1. ordered Ge0.1875Si0.8125 in #1, conduction electrons: r2SCAN + spin-orbit coupling (remark: The undoped crystal's own electrons and holes change the coefficient by 10 μV/K or more up to 10¹⁹ per cm³ at 900 K, and the second set's often at heavier doping and lower temperature too. Those values hang on the gap, and on giving electrons and holes the same relaxation time. r2SCAN usually makes a gap too narrow. HSE06 gives these bands a gap of 1.07 eV) (S²σ/τ)_max at T = 300 K 16 ×10¹⁰ W/(m K² s), (S²σ/τ)_max at T = 600 K 38 ×10¹⁰ W/(m K² s), (S²σ/τ)_max at T = 900 K 63 ×10¹⁰ W/(m K² s)
2. ordered Ga0.75Al0.25N in #215, hole transport: HSE06 + spin-orbit coupling Seebeck coefficient α for a doping density of 1e+18/cm³ at 300 K 668 uV/K, Seebeck coefficient α for a doping density of 1e+19/cm³ at 300 K 469 uV/K, Seebeck coefficient α for a doping density of 1e+20/cm³ at 300 K 274 uV/K, Seebeck coefficient α for a doping density of 1e+21/cm³ at 300 K 101 uV/K